Computed values

Q: What does a mean-field microkinetic model on RPBE//rev-vdW-DF2 (worse than guessing on published processes) give for [Cu(iPr-amd)]2/SiH₄ thermal ALD of Cu on Cu(111) (doses: 10 Pa for 2 s then 100 Pa for 10 s, with 5 s purges, iPr-amd: N,N'-diisopropylacetamidinate) (remark: this model missed its lab check; the precursor already loosens a ligand as it lands; the model has no sink for the precursor's carbon, so any that stays limits growth; no growth of Cu, with solid Cu15Si4 favoured; that may be false, as this functional puts deposition too far uphill)?
A: The net Cu gain per ALD cycle at a substrate temperature of 100 °C is 0.00 atoms/nm².